DFT results

crystal & space group & case & method & result \\
\hline
CrSn & P213 & on the lattice of CrGe & v2-sregTM & density of states within about 0.2 eV of the Fermi level 0.727 states/eV per atom; spin polarisation near the Fermi level 35.01 %; largest spin moment on one atom 0.989 μB \\
orthorhombic Zr2Co2Li & Immm, No. 71 & - & PET-OMat-S (machine-learned potential) & volume 15.7 Å³/atom \\
VNiSi & P63/mmc & - & AM05 & computed band gap 0.00 eV \\
Ta2P3 & C2/m & - & RPA@r2SCAN & formation energy -0.61 eV/atom \\
hexagonal tricobalt nitride & - & (0001)-layered antiferromagnetic order & DFT (LDA) & density of states within about 0.2 eV of the Fermi level 1.478 states/eV per atom; largest spin moment on one atom 0.794 μB \\
orthorhombic Fe7Ni & Pmmm, No. 47 & -2.25% (001) biaxial strain & r2SCAN+rVV10 & computed band gap 0.00 eV \\
orthorhombic Ir3NiSi2 & Ibam, No. 72 & - & DFT-PBEsol & computed band gap 0.00 eV \\
Pb3HgTe4 & P4/mmm & - & PET-OMAD-S (machine-learned potential) & volume 31.9 Å³/atom \\